Computed values

When a substitutional B impurity at the C site in Si5C (space group P-3m1, #164) (site fraction 1/6) is calculated with DFT (r2SCAN), the lattice parameter a is 3.595 Å, the c is 18.03 Å, the average distance from the impurity site to the 4 nearest atoms is 2.134 Å and the volume change per atom is 0.422 %.
When ScHf2Si2 (space group P4/mbm) is calculated with r²SCAN+SOC, the electronic density of states near the Fermi level (within about 0.4 eV) is 0.730 states/eV per atom.
When a (110)-oriented surface of Cs2KRhCl6 (space group Fm-3m, #225) (film thickness 7.4 Å) is calculated with DFT-LDA, the conduction band minimum below the vacuum level is 3.89 eV.
When a neutral Fe vacancy in NaFeAlH6 (space group P312) (72-atom cell, from the pure elements) is calculated with DFT (r2SCAN), the formation energy is 3.59 eV.
When Rb substituting for Ba (8-fold site) in Ba4IrO6 (space group R-3c) (1 in 16) is calculated with revPBE0, the theoretical widest gap in the density of states around E_F is 1.300 eV, the theoretical HOMO-LUMO energy gap ΔE_HL is 0.639 eV, the net spin magnetic moment per cell is 5 μ_B and the maximum local spin moment is 0.805 μ_B.
We ran SevenNet-l3i5 (machine-learned potential) on a neutral missing O atom (site 1 of 4) in La5Sn2O12 (space group C2/m, #12) (38-site supercell, all Δμ = 0 relative to the elemental phases) and found that its formation energy is 1.13 eV.
When a nanosheet of Ge2ZrF8 (space group C2/m, #12) (2 monolayers) is calculated with HISS, the theoretical minimum direct band gap is 6.593 eV.
When a substitutional Pb impurity at the In site in Ni3Sn-type Ti3In (site fraction 1/6) is calculated with r²SCAN+SOC, the electronic density of states near the Fermi level (within about 0.4 eV) is 1.079 states/eV per atom.
When a (100)-oriented surface of HfMo2Ga2 (space group P4/mbm, #127) (film thickness 10.3 Å) is calculated with PET-MAD-S 1.6 (machine-learned potential), the surface energy γ is 2.77 J/m^2.
When the (11-20) surface of Ti2PtCuAl2 (space group P-6m2) (6.5 Å film) is calculated with DFT (r2SCAN), the average nearest-neighbor distance is 2.563 Å, the film thickness (nucleus to nucleus) is 4.785 Å and the shortest nearest-neighbor distance is 2.412 Å.
When a substitutional Te impurity at the Se site (site 3 of 4) in AuPSe4 (space group P-1, #2) (site fraction 1/24) is calculated with DD-r²SCANH, the theoretical widest gap in the density of states around E_F is 1.683 eV and the theoretical HOMO-LUMO energy gap ΔE_HL is 1.683 eV.
We ran BEEF-vdW on Pt9Pd2Zn (space group P4/mmm, #123) and found that its electronic density of states near the Fermi level (within about 0.4 eV) is 1.218 states/eV per atom.